DFT results

- amorphous HfSiO4, reaction Si-O + HBr → Si-Br + H-O of one molecule with one Si-O bond, at one 1.63 Å bond picked as typical, with the attacked Si bonded to 4 O, and the leaving O to 1 Si and 1 Hf at an angle of 137° to the bond, before the molecule comes: r2SCAN+rVV10 (remark: a learned potential made the glass) net Bader charge of the silicon atom under attack 3.24 e, partial charge (Bader) on the leaving O -1.51 e
- a-Si:H with 10 at.% H (H12Si108 model), reaction Si-H + CH3OH → Si-OCH3 + H2 of one molecule with one Si-H bond, at one 1.49 Å bond picked for a low product, with the attacked Si bonded to 1 H and 3 Si, and the leaving H to 1 Si, in the product: r2SCAN+rVV10 (remark: a learned potential made the glass) net Bader charge of the silicon atom under attack 0.99 e, Bader charge q of the O from the incoming molecule -1.41 e
- amorphous silicon oxycarbide with 9% C and no H (modelled as Si42C10O64), reaction Si-C + HCl → Si-Cl + H-C of one molecule with one Si-C bond, at one 1.89 Å bond picked as typical, with the attacked Si bonded to 3 O and 1 C, and the leaving C to 4 Si at angles of 107°, 114° and 117° to the bond, before the molecule comes: r2SCAN+rVV10 (remark: the glass is a bond-switching model) net Bader charge of the silicon atom under attack 3.14 e, partial charge (Bader) on the leaving C -2.74 e